First-principles data

When MnTaMoO6 (P4_2nm) is calculated with r2SCAN+U, the bulk modulus is 187 GPa.
We ran r2SCAN+U+rVV10 on CaCo4(TeO3)4Cl2 (C2/c) and found that its bulk modulus is 43 GPa.
We ran r²SCAN on Ca5Ag4Ge (P4/mmm) and found that its bulk modulus is 42 GPa.
We ran r²SCAN on TaNb2W2Mo4 (C2/m) and found that its bulk modulus is 252 GPa.
We ran r²SCAN on Y3SnC (Pm-3m) and found that its bulk modulus is 87 GPa.
We ran r²SCAN on pyrite-type RuSe2 and found that its bulk modulus is 149 GPa.
We ran r²SCAN on LaCuSi (I4_1md) and found that its bulk modulus is 86 GPa.
When YSc2Au4Zn (R-3m) is calculated with r²SCAN, the bulk modulus is 94 GPa.
When Y13Sc3 (Amm2) is calculated with r²SCAN, the bulk modulus is 43 GPa.
When Hg3ZrSe2Br6 (P2_1/c) is calculated with r2SCAN+rVV10, the bulk modulus is 24 GPa.
When K2AgI3 (Pnma) is calculated with r2SCAN+rVV10, the bulk modulus is 16 GPa.
We ran r²SCAN on Fe2HfSn (Fm-3m) and found that its bulk modulus is 131 GPa.